DFT results

At the r2SCAN+rVV10 level, MnSiN2 (space group P-4m2) shows a density of 4.48 g/cm^3, a signed distance to the hull of all other phases (positive above) of 49 meV per atom and an atomization energy per atom of 5.51 eV atom⁻¹. As measured, MnSiN2 (β-NaFeO2 type, Pna21) has a density of 4.22 g/cm³ (directly measured, not X-ray).
According to HSE06 hybrid DFT, Y2Lu4O9 (space group C2/m) has a calculated band gap of 5.5 eV.